According to r2SCAN+U, Mn4F11 in P-1 has a volumetric mass density of 3.68 g/cm³.
According to GGA-PBE, U7Sn2B10 in P-3m1 has a volumetric mass density of 12.94 g/cm³, an energy above the lowest-energy combination of other phases of 13 meV/atom, an energy of cohesion of 6.41 eV/atom and a density of states at the Fermi level of 1.03 per eV per atom.